Relaxed structures from a DFT study of interstitial Ga near the interface of amorphous HfO2 on amorphous InGaZn4O7

They can include metastable forms and reference structures, such as a clean host or a free molecule. Learned potentials proposed many of the starting structures, and made any amorphous part.

A periodic cell (Ga12Hf40In11O157Zn44, charge +3), relaxed in r2SCAN:
264
Lattice="11 0 0 0 11 0 0 0 26.5684" pbc="T T T"
O 4.232 8.678 0.218
O 10.955 7.169 0.612
O 2.865 6.546 0.658
In 1.32 2.507 0.823
O 6.675 8.934 0.819
Zn 7.139 7.027 0.94
Zn 2.218 8.383 0.904
O 9.573 9.432 0.946
Zn 10.967 10.807 1.051
Zn 5.754 1.749 1.209
O 6.079 5.441 1.294
O 1.237 4.476 1.43
O 5.034 10.962 1.472
O 1.663 10.001 1.591
In 7.827 10.392 1.667
Zn 4.308 5.991 1.858
O 10.714 1.53 2.079
Zn 5.033 9.099 2.061
Zn 3.19 0.042 2.16
Zn 10.003 7.899 2.247
O 2.554 1.86 2.426
O 5.485 3.052 2.554
Zn 6.881 4.325 2.675
O 8.114 7.034 2.811
O 8.794 3.909 2.861
O 7.743 0.984 2.981
Ga 9.189 2.145 3.026
O 4.919 7.489 3.05
Zn 1.449 5.154 3.166
O 3.441 5.39 3.537
O 0.048 6.488 3.597
Zn 0.98 1.882 3.695
In 3.769 3.16 3.658
O 7.035 9.423 3.78
Ga 6.588 7.58 3.903
O 4.128 10.5 3.91
O 10.336 9.134 3.951
Zn 5.975 0.222 4.213
In 9.065 5.594 4.176
O 1.765 3.54 4.401
O 2.37 8.254 4.453
O 6.976 5.053 4.593
O 10.124 1.849 4.663
Ga 3.708 6.865 4.706
Ga 0.55 7.902 4.699
Zn 10.427 10.918 4.793
O 5.059 2.107 5.015
Zn 8.538 9.018 4.997
O 1.443 0.253 5.081
Ga 2.902 9.958 5.111
Zn 6.375 3.432 5.453
O 5.399 7.412 5.529
O 8.331 7.203 5.647
Zn 1.183 4.687 5.901
O 10.147 4.97 5.893
Zn 9.717 3.063 6.226
O 2.622 6.079 6.205
O 9.099 10.433 6.186
O 6.188 10.876 6.249
Zn 6.651 6.084 6.394
O 0.258 7.888 6.513
Ga 1.34 1.377 6.613
Zn 4.816 1.288 6.723
O 7.863 2.478 6.715
Zn 5.507 9.052 6.746
O 3.455 9.411 6.828
Ga 7.812 0.563 6.934
O 0.654 3.043 6.931
O 5.448 4.517 6.942
O 2.993 1.071 7.356
In 9.593 6.601 7.353
Zn 10.546 9.566 7.481
Zn 3.79 5.231 7.594
Zn 2.117 7.666 7.555
O 0.16 0.427 7.656
O 7.745 5.531 8.012
O 6.435 8.307 8.299
Ga 2.773 10.464 8.431
O 5.325 1.99 8.476
In 6.683 3.616 8.456
O 7.766 0.284 8.729
O 10.796 5.57 8.729
O 9.521 8.392 8.703
O 1.435 9.183 8.688
Zn 0.744 3.889 8.755
O 3.536 6.907 8.831
O 2.704 4.139 8.907
Zn 3.425 2.345 9.207
Ga 0.318 0.958 9.428
Zn 4.733 8.339 9.445
O 4.266 10.226 9.562
Zn 5.806 0.545 9.66
In 6.828 6.434 9.678
O 2.127 0.786 9.79
O 10.742 2.621 9.813
In 7.815 9.346 9.757
O 5.407 4.894 10.021
O 10.171 10.895 10.345
Zn 8.343 1.357 10.424
O 7.444 3.13 10.419
In 0.052 8.973 10.365
In 3.346 5.524 10.486
Ga 10.39 5.926 10.47
O 6.139 8.019 10.838
O 8.537 6.13 10.884
O 4.169 2.076 11.026
O 0.688 7.113 10.99
O 6.997 10.966 11.083
Zn 5.643 3.353 11.386
O 9.035 8.86 11.463
In 3.368 10.986 11.516
Zn 8.505 4.284 11.655
O 10.502 4.566 11.73
Zn 10.825 2.636 11.778
O 1.621 9.786 11.868
O 2.352 4.58 12.085
O 3.776 6.922 12.057
Zn 2.132 7.959 12.183
Zn 9.445 10.638 12.228
O 9.134 1.612 12.285
Zn 2.807 2.652 12.402
O 4.758 9.755 12.55
Zn 8.36 7.415 12.555
Ga 5.222 7.97 12.575
Zn 6.418 10.789 12.932
O 1.065 1.815 12.963
Zn 0.601 5.442 13.116
O 5.176 4.014 13.165
O 3.734 0.947 13.437
O 6.599 7.033 13.394
O 8.21 4.111 13.558
Zn 3.521 5.096 13.634
Zn 1.053 10.882 13.695
O 6.564 1.618 13.758
Ga 8.294 2.277 13.849
O 1.405 7.127 13.754
O 9.579 6.667 13.889
O 10.225 9.98 13.861
Zn 6.514 5.101 13.96
Zn 10.765 8.136 14.337
O 7.187 9.582 14.268
O 2.978 3.199 14.412
O 10.941 4.266 14.647
Zn 4.087 10.264 14.583
Hf 4.831 2.232 14.679
O 4.538 8.215 14.686
O 2.186 9.726 14.851
Hf 1.154 2.692 14.984
O 9.313 1.524 15.18
Hf 9.286 5.264 15.351
O 3.108 5.763 15.416
Hf 2.584 7.723 15.401
Hf 8.754 10.331 15.369
Hf 6.517 7.851 15.524
O 0.992 0.864 15.611
O 7.261 5.904 15.609
O 4.765 0.675 16
O 5.104 3.767 16.032
O 8.467 8.354 16.126
O 8.182 3.769 16.224
O 0.651 7.91 16.154
O 7.534 0.444 16.557
O 10.272 9.99 16.602
O 1.817 3.321 16.819
Hf 1.321 10.277 16.869
O 5.345 6.551 17.005
O 5.868 9.084 17.02
Hf 3.373 4.639 17.095
O 9.796 6.023 17.145
Hf 8.71 2.074 17.202
O 2.903 8.777 17.163
Hf 6.568 4.712 17.358
Hf 10.098 8.036 17.462
Hf 5.822 0.049 17.658
O 1.922 0.697 18.107
O 10.207 3.508 18.079
Hf 4.445 7.914 18.179
O 10.106 1.017 18.295
O 7.205 2.839 18.312
O 2.928 6.216 18.309
Hf 0.873 2.303 18.507
O 4.844 4.256 18.495
O 0.34 9.379 18.635
O 7.635 5.825 18.743
O 8.747 8.658 18.943
O 7.423 0.247 19.03
O 4.682 9.873 18.961
O 5.046 1.488 19.22
Hf 9.509 5.105 19.177
O 2.254 3.785 19.25
O 0.235 6.842 19.346
Hf 9.303 10.613 19.56
O 5.57 7.398 19.844
Hf 4.125 3.217 20.074
Hf 1.807 5.676 20.055
Hf 7.13 1.971 20.283
Hf 7.6 7.668 20.267
O 8.565 3.629 20.39
Hf 0.997 8.749 20.38
O 0.545 1.986 20.512
Hf 4.287 10.959 20.547
O 2.692 7.561 20.618
O 2.329 10.286 20.591
O 10.873 4.668 20.754
O 8.898 1.111 20.857
O 8.914 6.392 20.93
O 5.839 3.411 21.099
O 10.796 10.32 21.054
O 3.255 1.655 21.18
O 3.522 5.02 21.199
O 8.263 9.518 21.327
O 6.09 0.51 21.451
Hf 9.929 2.728 21.555
Hf 4.608 7.362 21.668
Hf 1.493 0.709 21.806
O 4.659 9.424 21.874
O 10.854 7.97 22.109
O 6.647 7.937 22.157
O 1.337 5.958 22.336
Hf 10.16 5.866 22.425
O 7.779 2.506 22.723
O 5.61 5.88 22.748
Hf 6.536 10.003 22.677
O 1.646 3.274 22.935
Hf 6.458 4.049 22.946
Hf 9.796 9.872 22.855
O 10.739 1.127 22.952
O 1.508 9.719 23.029
Hf 2.879 4.683 23.125
O 10.212 3.92 23.21
O 8.185 5.466 23.407
O 3.477 7.4 23.381
Hf 1.436 7.71 23.488
O 4.535 3.458 23.595
O 8.176 10.847 23.644
O 2.236 1.013 23.765
O 8.73 8.267 23.832
Hf 7.04 7.045 24.073
O 5.645 0.596 24.298
Hf 0.418 2.5 24.453
O 10.902 6.709 24.546
O 5.879 8.842 24.52
Hf 7.678 1.533 24.644
Hf 3.907 1.9 24.797
O 10.665 9.675 24.785
Zn 9.019 4.172 24.897
O 2.448 5.723 24.867
O 7.058 3.578 24.973
Hf 1.692 10.476 24.972
O 9.445 2.11 25.135
O 5.542 6.168 25.344
Hf 3.893 7.229 25.425
O 2.027 8.451 25.359
O 2.242 2.931 25.549
O 3.538 0.022 25.734
O 10.859 4.134 25.742
Hf 9.765 8.076 25.661
O 8.162 6.885 25.899
Hf 5.456 10.24 25.982
O 0.684 0.891 26.071
Zn 5.773 4.38 26.224
O 4.853 2.675 26.347
Hf 1.007 5.635 26.348
O 7.104 0.582 26.517

A periodic cell (Ga12Hf40In11O157Zn44, net moment 1 μB), relaxed in r2SCAN:
264
Lattice="11 0 0 0 11 0 0 0 26.5684" pbc="T T T"
O 4.385 8.547 0.099
O 2.913 6.433 0.637
O 10.892 7.079 0.564
In 1.48 2.503 0.801
O 9.683 9.46 0.889
Zn 7.271 7.05 1.047
O 6.748 8.917 0.955
Zn 0.106 10.777 1.026
Zn 5.894 1.712 1.346
O 6.113 5.492 1.262
O 1.234 4.454 1.444
Zn 2.8 8.363 1.362
O 1.85 9.989 1.36
O 5.146 10.908 1.516
In 7.957 10.467 1.608
O 10.876 1.533 2.014
Zn 4.418 6.091 1.952
Zn 3.303 0.05 2.128
Zn 10.07 7.939 2.186
O 7.789 1.407 2.296
O 2.633 1.872 2.437
O 5.438 3.127 2.548
O 8.909 4.042 2.545
Zn 6.945 4.253 2.547
Zn 5.528 9.117 2.583
Ga 9.308 2.283 2.739
O 8.374 7.062 2.774
O 4.081 7.863 2.848
Zn 1.53 5.2 3.145
O 3.486 5.428 3.583
O 0.158 6.554 3.593
O 7.03 10.032 3.623
Zn 1.004 1.896 3.68
In 3.757 3.229 3.688
O 10.175 9.217 3.932
In 9.245 5.537 3.957
O 3.994 10.707 4.019
Ga 6.696 6.979 4.181
Zn 5.8 0.437 4.315
O 1.721 3.578 4.398
O 7.072 5.087 4.4
O 9.965 1.948 4.505
Ga 3.514 7.06 4.604
O 2.142 8.44 4.579
Zn 10.235 0.022 4.74
Ga 0.366 8.009 4.736
Zn 8.249 9.113 4.841
O 1.269 0.367 5.079
O 5.082 2.275 5.079
Ga 2.739 10.108 5.15
Zn 6.324 3.706 5.519
O 5.13 7.462 5.512
O 7.985 7.349 5.68
O 10.021 5.049 5.838
Zn 1.072 4.748 5.867
Zn 9.585 3.11 6.127
O 8.934 10.487 6.134
O 2.429 6.17 6.19
O 6.034 10.97 6.316
O 0.025 7.945 6.537
Ga 1.209 1.447 6.629
O 7.772 2.551 6.741
Zn 5.307 9.163 6.653
Zn 4.698 1.423 6.752
Ga 7.692 0.628 6.934
O 0.486 3.102 6.894
Zn 6.376 6.579 6.927
O 3.311 9.519 6.851
O 5.425 4.752 6.99
In 9.447 6.628 7.331
O 2.874 1.158 7.364
Zn 10.317 9.635 7.435
Zn 3.644 5.307 7.52
Zn 1.96 7.7 7.541
O 0.049 0.452 7.664
O 7.699 5.613 8.171
O 6.244 8.239 8.153
Ga 2.689 10.503 8.442
O 5.242 2.079 8.51
In 6.65 3.669 8.459
O 7.674 0.291 8.73
Zn 0.643 3.932 8.714
O 10.705 5.623 8.729
O 9.391 8.444 8.724
O 1.355 9.205 8.708
O 3.407 6.924 8.833
O 2.613 4.17 8.881
Zn 3.335 2.391 9.229
Ga 0.253 0.977 9.428
Zn 4.646 8.329 9.371
Zn 5.749 0.566 9.615
O 4.21 10.243 9.562
O 2.06 0.805 9.805
O 10.694 2.647 9.821
In 7.715 9.349 9.778
In 6.788 6.359 9.919
O 5.319 4.881 10.119
In 10.968 8.981 10.331
Zn 8.288 1.368 10.435
O 10.113 10.926 10.368
O 7.408 3.152 10.459
In 3.266 5.541 10.473
Ga 10.36 5.927 10.49
O 6.08 8.091 10.796
O 4.095 2.085 11.049
O 8.537 6.129 11.026
O 0.63 7.142 11.024
O 6.929 0.005 11.089
Zn 5.597 3.326 11.407
O 8.98 8.891 11.493
In 3.358 10.994 11.518
Zn 8.522 4.237 11.689
O 10.512 4.561 11.747
Zn 10.812 2.623 11.776
O 1.603 9.813 11.898
O 2.334 4.601 12.125
O 3.757 6.94 12.062
Zn 2.103 7.976 12.17
Zn 9.436 10.653 12.248
O 9.111 1.62 12.316
Zn 2.768 2.661 12.418
Zn 8.386 7.454 12.624
Ga 5.196 7.987 12.58
O 4.747 9.772 12.591
Zn 6.422 10.795 12.945
O 1.041 1.815 12.984
Zn 0.629 5.433 13.119
O 5.178 3.997 13.212
O 6.587 7.033 13.374
O 3.728 0.95 13.468
O 8.229 4.103 13.602
Zn 3.528 5.091 13.657
Zn 1.069 10.865 13.69
O 6.569 1.612 13.809
O 1.425 7.129 13.768
Ga 8.299 2.269 13.897
O 9.593 6.676 13.937
O 10.233 9.975 13.876
Zn 6.528 5.101 13.951
O 7.205 9.571 14.269
O 2.966 3.197 14.421
Zn 10.796 8.136 14.353
Zn 4.093 10.268 14.596
Hf 4.823 2.23 14.698
O 10.958 4.266 14.661
O 4.552 8.2 14.7
O 2.202 9.713 14.871
Hf 1.148 2.676 14.999
O 9.349 1.523 15.212
Hf 9.297 5.242 15.357
Hf 2.61 7.707 15.414
Hf 8.77 10.315 15.381
O 3.118 5.748 15.455
Hf 6.532 7.839 15.529
O 1.01 0.841 15.617
O 7.274 5.889 15.605
O 4.775 0.668 16.025
O 5.097 3.747 16.072
O 8.482 8.341 16.128
O 0.681 7.907 16.171
O 8.197 3.748 16.25
O 7.544 0.445 16.54
O 10.285 9.968 16.613
O 1.836 3.297 16.824
Hf 1.339 10.256 16.874
O 5.386 6.551 17.01
O 5.893 9.082 17.013
Hf 3.386 4.62 17.143
O 9.82 6.005 17.143
Hf 8.731 2.051 17.243
O 2.93 8.764 17.178
Hf 6.599 4.698 17.378
Hf 10.123 8.009 17.473
Hf 5.852 0.051 17.67
O 1.964 0.67 18.102
O 10.245 3.486 18.077
Hf 4.483 7.899 18.188
O 10.161 0.996 18.29
O 7.237 2.845 18.343
O 2.979 6.216 18.341
Hf 0.91 2.272 18.513
O 4.887 4.261 18.521
O 0.357 9.359 18.646
O 7.678 5.801 18.749
O 8.765 8.637 18.922
O 7.498 0.269 19.004
O 4.733 9.854 18.969
O 5.082 1.463 19.207
O 2.312 3.775 19.222
Hf 9.56 5.086 19.189
O 0.276 6.808 19.322
Hf 9.358 10.579 19.573
O 5.621 7.388 19.835
Hf 4.18 3.195 20.089
Hf 1.829 5.636 20.1
Hf 7.201 1.961 20.324
Hf 7.653 7.653 20.284
O 8.639 3.613 20.392
Hf 1.06 8.737 20.387
O 0.622 1.955 20.509
O 2.388 10.271 20.598
Hf 4.346 10.937 20.561
O 10.936 4.637 20.737
O 2.727 7.525 20.664
O 8.98 1.097 20.845
O 8.966 6.37 20.943
O 5.887 3.384 21.108
O 10.867 10.304 21.055
O 3.328 1.634 21.191
O 3.547 4.942 21.22
O 8.34 9.489 21.286
O 6.155 0.484 21.425
Hf 10.015 2.713 21.561
Hf 4.676 7.335 21.674
Hf 1.569 0.692 21.852
O 4.707 9.404 21.888
O 10.949 7.929 22.06
O 6.704 7.946 22.15
O 1.384 5.872 22.328
Hf 10.19 5.863 22.481
O 5.745 5.847 22.629
O 7.827 2.487 22.672
Hf 6.598 9.996 22.699
O 10.809 1.1 22.947
O 1.674 3.137 22.888
Hf 9.894 9.827 22.858
Hf 6.519 4.023 22.973
O 1.563 9.675 23.037
Hf 2.885 4.567 23.141
O 10.277 3.901 23.204
O 8.261 5.434 23.449
O 3.571 7.291 23.376
Hf 1.537 7.653 23.456
O 4.596 3.428 23.608
O 8.278 10.836 23.569
O 2.354 0.916 23.79
O 8.847 8.201 23.757
Hf 7.093 7.036 24.071
O 5.712 0.553 24.217
Hf 0.493 2.42 24.482
O 10.945 6.68 24.487
O 6.086 8.861 24.5
Hf 7.731 1.458 24.646
Hf 4.046 1.809 24.811
O 2.424 5.636 24.825
O 10.728 9.668 24.785
Zn 9.104 4.099 24.901
O 7.145 3.523 24.973
Hf 1.809 10.377 25.037
O 9.512 2.058 25.118
O 5.58 6.063 25.223
O 2.096 8.348 25.3
O 2.374 2.895 25.512
Hf 3.888 7.09 25.455
Hf 9.826 8.06 25.638
O 10.959 4.074 25.725
O 3.655 10.967 25.758
O 8.158 6.972 25.894
O 0.793 0.876 26.035
Hf 5.541 10.121 26.062
Zn 5.837 4.338 26.23
O 7.247 0.357 26.331
O 5.044 2.551 26.354
Hf 1.046 5.632 26.376

A periodic cell (Ga12Hf40In11O157Zn44, charge +2, net moment 1 μB), relaxed in r2SCAN:
264
Lattice="11 0 0 0 11 0 0 0 26.5684" pbc="T T T"
O 4.348 8.596 0.234
O 10.897 7.125 0.607
O 2.892 6.545 0.677
In 1.475 2.513 0.795
O 6.784 8.989 0.829
Zn 2.442 8.445 0.933
O 9.668 9.48 0.892
Zn 7.173 7.091 1.021
Zn 0.072 10.825 1.013
O 6.103 5.475 1.234
Zn 5.909 1.757 1.322
O 1.283 4.473 1.421
O 5.107 10.968 1.486
O 1.735 10.008 1.596
In 7.956 10.526 1.576
Zn 4.38 6.121 1.911
O 10.854 1.587 2.002
Zn 3.276 0.046 2.13
Zn 9.982 7.948 2.212
O 7.788 1.457 2.292
O 2.619 1.864 2.44
Zn 5.481 9.253 2.418
Zn 6.925 4.273 2.53
O 5.415 3.147 2.551
O 8.877 4.086 2.676
Ga 9.302 2.323 2.772
O 8.172 7.146 2.855
Zn 1.448 5.21 3.135
O 5.181 7.506 3.079
O 3.408 5.501 3.561
O 0.057 6.524 3.608
O 7.061 10.027 3.584
Zn 0.999 1.868 3.672
In 3.731 3.241 3.662
O 10.221 9.178 3.933
O 4.046 10.533 3.954
In 9.104 5.631 4.061
Ga 6.544 6.983 4.21
Zn 5.798 0.362 4.334
O 1.708 3.573 4.374
O 6.909 5.122 4.393
O 9.988 1.908 4.517
O 2.26 8.287 4.489
Ga 0.432 7.971 4.709
Zn 10.259 10.984 4.736
Zn 8.273 9.097 4.785
Ga 3.496 6.853 4.859
O 1.316 0.296 5.056
O 5.043 2.208 5.054
Ga 2.776 10.002 5.108
Zn 6.267 3.659 5.495
O 7.931 7.334 5.607
O 5.122 7.37 5.645
Zn 1.015 4.683 5.856
O 9.969 5.02 5.875
Zn 9.572 3.058 6.132
O 8.937 10.452 6.116
O 2.402 6.054 6.256
O 6.017 10.896 6.335
O 0.069 7.915 6.517
Ga 1.229 1.392 6.603
O 7.748 2.509 6.721
Zn 4.706 1.385 6.756
Zn 5.275 9.102 6.806
O 3.289 9.473 6.838
Ga 7.682 0.576 6.92
O 0.487 3.048 6.886
O 5.41 4.669 7.007
Zn 6.372 6.508 6.966
O 2.883 1.126 7.364
In 9.461 6.612 7.353
Zn 10.326 9.607 7.423
O 0.054 0.421 7.641
Zn 3.653 5.23 7.6
Zn 1.909 7.63 7.638
O 7.714 5.572 8.158
O 6.193 8.116 8.249
Ga 2.689 10.471 8.439
O 5.245 2.044 8.515
In 6.652 3.636 8.466
O 7.664 0.258 8.716
Zn 0.635 3.905 8.707
O 10.757 5.629 8.714
O 9.382 8.419 8.701
O 1.34 9.195 8.722
O 3.389 6.877 8.789
O 2.597 4.135 8.937
Zn 3.332 2.355 9.227
Ga 0.246 0.966 9.403
Zn 5.753 0.527 9.616
Zn 4.576 8.26 9.609
O 4.203 10.211 9.571
O 2.052 0.791 9.789
O 10.666 2.63 9.798
In 7.755 9.363 9.817
In 6.797 6.4 9.887
O 5.332 4.915 10.116
O 10.081 10.934 10.336
Zn 8.3 1.373 10.43
O 7.407 3.153 10.448
In 10.971 9.001 10.354
In 3.263 5.553 10.486
Ga 10.382 5.937 10.476
O 6.238 8.142 10.853
O 8.557 6.126 10.983
O 0.646 7.152 10.996
O 6.949 0.027 11.09
O 4.079 2.111 11.05
Zn 5.59 3.345 11.403
In 3.35 0.017 11.524
O 9.04 8.893 11.503
O 3.796 7.326 11.585
Zn 8.543 4.25 11.669
O 10.555 4.568 11.721
Zn 10.808 2.624 11.758
O 1.567 9.875 11.902
Zn 2.089 8.031 12.144
O 2.429 4.697 12.204
O 9.116 1.63 12.31
Zn 9.462 10.673 12.255
Zn 2.77 2.69 12.434
Zn 8.377 7.449 12.602
Ga 5.208 8.038 12.597
O 4.771 9.832 12.6
Zn 6.449 10.824 12.95
O 1.042 1.851 12.973
Zn 0.629 5.455 13.125
O 5.175 3.991 13.22
O 6.579 7.014 13.348
O 3.718 0.98 13.455
O 8.236 4.114 13.572
O 1.467 7.149 13.727
Zn 1.069 10.881 13.7
O 6.58 1.624 13.82
Zn 3.533 4.975 13.83
Ga 8.309 2.286 13.897
Zn 6.537 5.098 13.936
O 9.607 6.678 13.908
O 10.235 9.983 13.881
Zn 10.8 8.141 14.331
O 7.207 9.559 14.252
O 2.941 3.163 14.459
O 10.951 4.285 14.649
O 4.537 8.137 14.602
Zn 4.087 10.281 14.573
Hf 4.825 2.215 14.709
O 2.218 9.718 14.865
Hf 1.103 2.668 15.008
O 9.368 1.54 15.204
Hf 9.294 5.26 15.356
Hf 2.601 7.713 15.406
Hf 8.767 10.308 15.379
O 3.067 5.746 15.516
Hf 6.529 7.834 15.514
O 1 0.823 15.6
O 7.269 5.892 15.591
O 4.766 0.651 16.011
O 5.06 3.751 16.07
O 0.666 7.907 16.142
O 8.475 8.336 16.121
O 8.187 3.754 16.225
O 7.543 0.449 16.526
O 10.276 9.971 16.619
O 1.787 3.292 16.829
Hf 1.336 10.258 16.877
O 5.38 6.561 16.997
O 5.863 9.087 16.972
O 9.818 6.011 17.145
Hf 8.724 2.063 17.226
Hf 3.347 4.6 17.19
O 2.926 8.757 17.167
Hf 6.579 4.698 17.364
Hf 10.118 8.016 17.472
Hf 5.848 0.045 17.658
O 1.943 0.682 18.097
O 10.219 3.493 18.078
Hf 4.474 7.895 18.184
O 10.143 1.003 18.29
O 7.218 2.837 18.32
O 2.971 6.221 18.365
Hf 0.882 2.28 18.515
O 4.875 4.259 18.528
O 0.357 9.358 18.641
O 7.658 5.79 18.731
O 8.754 8.638 18.921
O 7.476 0.257 18.998
O 4.733 9.852 18.956
O 5.071 1.47 19.203
O 2.298 3.791 19.213
Hf 9.532 5.093 19.185
O 0.265 6.825 19.343
Hf 9.338 10.584 19.56
O 5.607 7.396 19.844
Hf 4.161 3.204 20.1
Hf 1.82 5.654 20.105
Hf 7.173 1.959 20.298
Hf 7.632 7.678 20.295
O 8.61 3.614 20.381
Hf 1.036 8.736 20.393
O 0.586 1.979 20.515
Hf 4.319 10.945 20.535
O 2.362 10.279 20.56
O 2.711 7.537 20.663
O 8.948 1.093 20.844
O 10.907 4.657 20.756
O 8.939 6.38 20.936
O 5.874 3.387 21.104
O 10.84 10.309 21.053
O 3.292 1.641 21.166
O 3.531 4.963 21.228
O 8.314 9.493 21.289
O 6.127 0.488 21.422
Hf 9.964 2.715 21.566
Hf 4.646 7.355 21.676
Hf 1.537 0.694 21.809
O 4.67 9.421 21.875
O 10.904 7.944 22.097
O 6.672 7.965 22.169
O 1.368 5.917 22.356
Hf 10.181 5.862 22.453
O 7.822 2.499 22.672
O 5.698 5.863 22.661
Hf 6.527 10.019 22.713
Hf 9.831 9.845 22.843
O 1.671 3.225 22.918
O 10.797 1.11 22.954
Hf 6.505 4.04 22.953
O 1.581 9.68 23
O 10.251 3.908 23.211
Hf 2.901 4.63 23.165
O 8.239 5.455 23.428
O 3.53 7.345 23.384
Hf 1.488 7.68 23.492
O 4.586 3.44 23.604
O 8.224 10.842 23.582
O 2.343 0.969 23.734
O 8.778 8.246 23.804
Hf 7.074 7.039 24.074
O 5.67 0.531 24.218
Hf 0.473 2.475 24.463
O 10.928 6.703 24.538
O 5.908 8.801 24.524
Hf 7.723 1.495 24.634
O 10.726 9.652 24.749
Hf 4.015 1.836 24.8
Zn 9.077 4.138 24.904
O 2.459 5.709 24.879
Hf 1.762 10.448 24.942
O 7.121 3.548 24.955
O 9.492 2.085 25.122
O 5.559 6.08 25.249
Hf 3.945 7.184 25.436
O 2.093 8.433 25.354
O 2.349 2.915 25.508
O 10.934 4.112 25.73
Hf 9.785 8.08 25.658
O 3.588 10.979 25.751
O 8.149 6.942 25.908
O 0.771 0.891 26.023
Hf 5.509 10.165 26.039
Zn 5.818 4.34 26.22
O 7.185 0.443 26.336
O 5.011 2.564 26.345
Hf 1.027 5.657 26.371
